Calculated properties

At the RPBE on r²SCAN geometries level, a single interstitial Na atom in a-Cu₅₀Ta₅₀ (relaxed from the largest voids, mean over sites) (remark: not checked against measurements; a learned potential made the glass; some hops end in hardly any well) shows a solution energy at the easiest hop's saddle (against bulk Na) of 3.39 eV.
According to PBEsol on r²SCAN geometries, a single interstitial Au atom in a-Pd₇₈Cu₆Si₁₆ (relaxed from the largest voids, mean over sites) (remark: not checked against measurements; a learned potential made the glass; other atoms move most in some hops; some hops end in hardly any well) has a solution energy at the easiest hop's saddle (against bulk Au) of 1.34 eV.
According to PBEsol on r²SCAN geometries, a single interstitial Rh atom in a-Ni₅₅W₄₅ (relaxed from the largest voids, mean over sites) (remark: not checked against measurements; a learned potential made the glass; other atoms move most in some hops; some hops don't start from their lowest state) has a solution energy at the easiest hop's saddle (against bulk Rh) of 1.89 eV.